Ti2HfCN2 (Imm2) by r2SCAN => mass density 8.277 g/cm3, average nearest-neighbor distance 2.146 Å, lattice parameter a 3.101 Å, b-axis length 4.358 Å, unit cell dimension c 9.329 Å, mean Hf-site bond distance (CN = 6) 2.215 Å
ZrAuCd2 (P4/mmm), on the lattice of ZrAuIn2 by PBEsol (remark: without LO-TO splitting) => highest-frequency Γ mode without LO–TO splitting 190 cm^-1
HfIrRhNi (Pmmm) by SevenNet-l3i5 (machine-learned potential) => volume 14.9 Å^3/atom
Ag2CdI4 (I-42m), -1.2% biaxial strain in the (100) plane by GFN1-xTB (tight binding) => volume 37.5 Å^3/atom
Y₄TiAl₅ (P4/mmm, #123) by r2SCAN => net magnetization 0.10 μB/atom
Al₃SiCN₃ (Pm, #6) by PBEsol => calculated Eg (direct) 3.782 eV
LaTiAlGe₂ (I4̄m2, #119) by r2SCAN => E_form -0.68 eV per atom
CrNi2Ag (P4/mmm), at 10 GPa by r2SCAN+SOC => calculated energy band gap 0.00 eV
Al₅P₂As₂Bi (R3m, #160), -1.5% (0001) biaxial strain, out-of-plane dimension fixed by MS0 => calculated energy band gap 0.00 eV
TaCuGeSi (P4/nmm, #129), fixed HfCuGeSi cell by r2SCAN => density of states N(E) averaged over approximately EF ± 0.2 eV 0.234 states/eV per atom
Rb₂YH₅ (I4mm, #107) by PBEsol (remark: doubtful) => mh* (harmonic average over directions) 3.803 m0
Sr₂MgAlIn₂ (Cm, #8), uniaxial strain ε = +1.5% along [010] by r2SCAN => softest optical mode frequency at q = 0 (negative if unstable) 65.32 cm^-1
W₂NbVTe₈ (Imm2, #44) by PBEsol+DMFT => largest lasting magnetic moment of any d shell in the paramagnetic regime 1.201 μ_B, largest instantaneous d-shell moment m_inst 2.191 μ_B, quasi-particle mass in units of the bare band mass 1.811
AgCo₄Sn (F4̄3m, #216) by MACE-MPA-0 (machine-learned potential) => softest optical mode frequency at q = 0 (negative if unstable) 83.84 cm^-1
WPt₃ (P4/mmm, #123) by r2SCAN => room-temperature resistivity 9.6 μΩ cm
VGe (P2₁3, #198) by LAK (remark: doubtful: it includes the strain energy of another functional's geometry) => E_form -0.20 eV per atom